With hybrid DFT (HSE06), we obtain for F in an interstitial position (Fᵢ) in B3 aluminum arsenide (defect charge of -1) a distance from F to each of its 2nd to 5th closest As neighbours of 2.93 Å, a F–As stretching force constant for the 2nd to 5th nearest As atoms of 2.0 eV/Å², a F–As distance (6th nearest As atom) of 3.12 Å and a bond-stretching force constant k between F and its 6th closest As atom of 1.0 eV/Å².